Simulation summary

Formula	Symmetry	System	Method	Remark	Result
SbP	P-1	sheet, 4 layers	HISS+SOC	doubtful	work function Φ 4.62 eV
β-HgS	F-43m	Ir substituting for Hg, 1 in 16	DFT-r2SCAN	-	lattice parameter a 5.899 Å; mean dopant–neighbour distance over the 4 closest atoms 2.292 Å; change in cell volume per atom -1.473 %
Tl2CuAsO4	P21, monoclinic	P_As center, substitution level 1/4	evGW0@r2SCAN	-	computed largest gap near EF 3.263 eV; computed highest occupied to lowest unoccupied eigenvalue gap 3.263 eV
Ir2CuZn5	I4/mmm, tetragonal	Ag_Zn center (next to 2 Cu, 4 Ir and 6 Zn), substitution level 1/20	DFT-r2SCAN	-	density of states N(E) averaged over approximately EF ± 0.4 eV 0.315 states/eV per atom